DFT results

formula & space group & system & functional & volume [Å³ per atom] \\
\hline
Ge3Ga3Sb3SeS2 & P31m & -1% uniaxial strain along [11-20] & HSE06+D3(BJ) & 24.9 \\
NbMoPt4 & Pmmm & - & PBEsol & 15.2 \\
monoclinic TeSe2 & C2/m & - & r2SCAN+D4 & 28.5 \\
K4TlF5 & I4 & - & WC & 19.2 \\